Computed values

[HSE] CdLi4N2 in #12, (0001) plane strained biaxially by +2.4%: calculated smallest direct gap = 2.527 eV, hole mass (harmonic mean over directions) = 1.108 m_e, median energy of the optical transitions = 5.025 eV
[MACE-MPA-0 (machine-learned potential)] Zn2Ge3O8 in #12: lowest optical phonon at the zone centre (negative if imaginary) = 120.7 cm⁻¹
[r²SCAN] ZrFe2In in P4/mmm (remark: doubtful: it relaxed to a cell whose proportions differ from the given one's by over 8%): volume = 17.0 Å³ per atom
[r²SCAN] NiPd2PtGe4 in #6, +1.5% strain applied along the [001] axis: longest distance from Ge to its first shell of neighbours = 2.873 Å, mean transverse strain = -0.504 %
[PET-OMAD-S (machine-learned potential)] Zr2Pt2GaBi in I-42d: lowest optical phonon at the zone centre (negative if imaginary) = 82.65 cm⁻¹
[BEEF-vdW] Ni2RuCo in #25, ordered, space group P4mm: density of states within about 0.4 eV of the Fermi level = 1.426 states/eV per atom, spin polarisation near the Fermi level = -24.70 %, largest spin moment on one atom = 1.288 μB
[HSE] FeZr2Hf4As2 in #38, uniaxial ε_[010] = -3%, ε_⊥ = 0: density of states within about 0.2 eV of the Fermi level = 0.533 states/eV per atom, energy relative to the unstrained cell = 13.60 meV/atom, uniaxial stress, positive in tension = -7.958 GPa
[HSE] HgBe3S4 in #215 (remark: without LO-TO splitting): highest zone-center phonon frequency = 562 cm⁻¹
[r²SCAN] Y6As2P3Te in C2/m: volume = 24.5 Å³ per atom
[GGA-PBEsol] AuSb3O6 in #10, same cell size and shape as AuBi3O6 (remark: doubtful): calculated smallest direct gap = 0.748 eV
[HSE06+D3(BJ)] Ti3SSe3Te2 in #156: density of states within about 0.2 eV of the Fermi level = 0.206 states/eV per atom
[HSE06+D3(BJ)] C5H11NO2 in #14, 6 GPa (remark: doubtful): mean electron effective mass = 3.28 electron masses
[r²SCAN] perovskite rubidium calcium hydride, (001)-plane biaxial strain: +2.4%, cell clamped out of plane (remark: doubtful): hole mass (harmonic mean over directions) = 1.908 m_e
[r²SCAN] AlFeMn14 in #38 (remark: doubtful): formation energy = 0.12 eV per atom
[PET-OMat-S (machine-learned potential)] In4ZnP4Se in #160, (0001)-plane biaxial strain: +2.4%, cell clamped out of plane: energy relative to the unstrained cell = 12.21 meV/atom, mean in-plane stress, positive in tension = 2.980 GPa
[MACE-MPA-0 (machine-learned potential)] Co2ZrP2 in #139 (remark: without LO-TO splitting): highest zone-center phonon frequency = 410 cm⁻¹
[WC] Al3Ga2In2Sb7 in #160: calculated band gap = 0.00 eV
[GGA-PBEsol] Nb2Cu2O7 in #12: volume = 13.3 Å³ per atom
[PET-OMat-S (machine-learned potential)] MnNb2 in #139: elastic constant C44 = 58.52 GPa, Poisson's ratio (Hill average) = 0.348, longitudinal speed of sound in a polycrystal = 5.632 km/s, transverse speed of sound in a polycrystal = 2.722 km/s, elastic Debye temperature = 362.4 K
[HSE] Ti4PbZnN2 in #187, (0001) plane strained biaxially by +0.8%: volume = 14.1 Å³ per atom
[PBEsol+DMFT] NiCuCoTi in #216, same cell size and shape as TiCoCuAl: largest lasting moment of a d shell in the paramagnet = 0.621 μB, largest instantaneous moment of a d shell = 1.633 μB, mass enhancement of the quasiparticles = 1.806
[MACE-MPA-0 (machine-learned potential)] Ni2CoTi3Si3 in #156: lowest optical phonon at the zone centre (negative if imaginary) = 71.86 cm⁻¹
[Stillinger-Weber (force field)] Cd6HgTe7 in #119: elastic constant C44 = 22.51 GPa, Poisson's ratio (Hill average) = 0.305, longitudinal speed of sound in a polycrystal = 3.317 km/s, transverse speed of sound in a polycrystal = 1.757 km/s, elastic Debye temperature = 180.6 K
[HISS] ordered Ge0.5Sn0.5TiC in #119: volume = 16.8 Å³ per atom
[AM05] Cu2ZnGeS4 in Ama2, +0.75% biaxial strain in the (100) plane: density of states within about 0.4 eV of the Fermi level = 0.307 states/eV per atom
[PET-MAD-S 1.6+D3(BJ) (machine-learned potential)] C6H4Br2O2S in Pc, +1% biaxial strain in the (001) plane: volume = 13.9 Å³ per atom
[GGA-PBEsol] HgZn5Se6 in #1: calculated band gap = 0.30 eV
[HSE06@PBE] orthorhombic silicon diselenide: calculated band gap = 2.60 eV [lab value: SiSe2 (phase not stated): band gap 2.4 eV]
[r²SCAN] CaSr2B6O12 in #148: formation energy = -2.93 eV per atom
[HSE] ordered Hf0.5Ti0.5Cr2 in #51, -3% strain applied along the [100] axis: volume = 13.6 Å³ per atom
[GGA-PBEsol] CuMo4Ti5 in #123: volume = 15.1 Å³ per atom
[r²SCAN] chalcopyrite copper aluminum disulfide, (001) plane strained biaxially by -0.5%: hole mass (harmonic mean over directions) = 0.870 m_e, energy relative to the unstrained cell = 0.330 meV/atom, mean in-plane stress, positive in tension = -0.504 GPa [lab value: unstrained CuAlS2 (I-42d): hole mass 1.1 m_e (single crystal, heavy holes, topmost valence band V1, from exciton translation mass 1.0-1.3, exciton reflectivity analysis)]